Computed values

formula	symmetry	method	absorption of a small sphere in water (400 to 700 nm) [μm²/μm³]	absorption of a small sphere in water (700 to 1350 nm) [μm²/μm³]
AlIr₆Sc₅	Immm	r²SCAN	21	3.9